First-principles data

Si(110) covered with hydrogen except at the reacting site, band of the Si-H stretch of SiH3 bonded to Ge (2 modes per cell) at the reacting site after the step SiH4(g) → SiH3* + H* (at two bonded surface atoms (bare Ge and bare Ge)), cell area 1.3 nm²; rev-vdW-DF2 (remark: not checked against measurements; the product may have lower forms); infrared intensity (per cell, field normal to the surface): 32 km/mol
NH2-terminated α-cristobalite SiO2(101) (4.9 NH2/nm²), band of the rock of CH3 bonded to C (mixed with the rock of CH3 bonded to N; rock of CH2 bonded to C and N; the highest in wavenumber of 4 such; one mode per cell) at the reacting site after the step N-H* + Hf(NEtMe)4 → N-Hf(NEtMe)3* + HNEtMe, cell area 1.6 nm²; rev-vdW-DF2 (remark: not checked against measurements; one of several forms of this termination; the product may have lower forms); infrared intensity (per cell, field normal to the surface): 12 km/mol